Computed values

Q: What does HSEsol give for Hg2ZnTe3 (010) (space group Imm2) (thickness t = 20.6 Å)?
A: The calculated band gap is 0.85 eV.